Computed values

formula	case	functional	remark	E_ads per O atom vs. gas-phase H2O − H2, negative when exothermic [eV]
a layer of atomic O on the TiN(100) surface	9.8 O atoms/nm²	r2SCAN+rVV10 on rescaled rev-vdW-DF2 geometries	the same calculation in rev-vdW-DF2 missed its lab check on pure metals; metastable, as a structure with a displaced host atom lies over 1 eV lower	0.39
a layer of atomic O on the Ru(10-10) surface	4.3 O atoms/nm²	RPBE on rescaled rev-vdW-DF2 geometries	the same calculation in rev-vdW-DF2 missed its lab check on pure metals	-0.04
layer of atomic O on the Al-terminated γ-TiAl(110) surface	indices of the four-atom cell, 10.2 O atoms/nm²	BEEF-vdW on rescaled rev-vdW-DF2 geometries	the same calculation in rev-vdW-DF2 missed its lab check on pure metals	-1.95
a layer of atomic O on the W(110) surface	5.3 O atoms/nm²	BEEF-vdW on rescaled rev-vdW-DF2 geometries	the same calculation in rev-vdW-DF2 missed its lab check on pure metals	-1.71